[PBEsol] ordered chalcopyrite zinc tin phosphide, [110] axis strained uniaxially by +1.5% (remark: without LO-TO splitting): maximum zone-center phonon frequency (no LO-TO splitting) = 347 1/cm